r2SCAN predicts that SnPd6La2B (space group R-3m) has a reflectance at a wavelength of 450 nm of 42 %, a reflectance at a wavelength of 550 nm of 49 %, a reflectance at a wavelength of 633 nm of 47 % and a reflectance at a wavelength of 650 nm of 48 %. r2SCAN predicts that Hf4C3S (space group R-3m) has a reflectance at a wavelength of 450 nm of 28 %, a reflectance at a wavelength of 550 nm of 34 %, a reflectance at a wavelength of 633 nm of 41 % and a reflectance at a wavelength of 650 nm of 42 %. r2SCAN+rVV10 predicts that SnGeAsP (space group P3m1) has a reflectance at a wavelength of 450 nm of 56 %, a reflectance at a wavelength of 550 nm of 53 %, a reflectance at a wavelength of 633 nm of 50 % and a reflectance at a wavelength of 650 nm of 51 %. r2SCAN+rVV10 predicts that AuCaSb (space group R3m) has a reflectance at a wavelength of 450 nm of 43 %, a reflectance at a wavelength of 550 nm of 45 %, a reflectance at a wavelength of 633 nm of 44 % and a reflectance at a wavelength of 650 nm of 44 %.